First-principles data

[r2SCAN] amorphous InGaZnO4 of low density (5.53 g/cm³), O atom (neighbours Ga at 1.88 Å (which has 4 O), Zn at 1.91 Å (5 O), In at 2.06 Å (5 O); 2.45 Å from the defect) at an O vacancy holding one H (charge -1; as H on metal; the missing O was bonded to 1 In, 1 Ga and 2 Zn; nearest metals Zn at 1.9 Å, Ga at 1.9 Å, In at 2.3 Å, Zn at 2.4 Å and Ga at 3.5 Å) (remark: not checked against measurements; a learned potential made the glass; it may ionize in a larger cell; metals trap two of the electrons, and in HSE06 such forms are almost never as stable as charge +1; without the cell's charged background, about 0.2 eV higher per unit of positive charge; with the core hole its sign may differ): initial-state oxygen 1s core-electron binding energy minus its mean value in the film without defects = -0.55 eV, change in the atom's initial-state O 1s binding energy on introducing the defect = -0.72 eV